DFT-PBEsol gives BaCN2 [P63/mmc] a calculated min. direct gap of 2.91 eV. DFT-HSE06 gives LaAlNb2O8 [No. 164] a calculated min. direct gap of 5.86 eV. HSE06+D3 predicts that Ag2HgTeI2 [No. 44] (spin-paired calculation) has a calculated min. direct gap of 1.61 eV and a density ρ of 6.51 g/cm^3. DFT-HSE06 predicts that lithium tungstate(II) has a calculated min. direct gap of 5.69 eV and a calculated band gap including spin-orbit coupling of 5.52 eV. In the lab, Li2WO4 (R-3) shows an optical gap of 4.1 eV (direct-transition Tauc fit, Kubelka-Munk Tauc plot).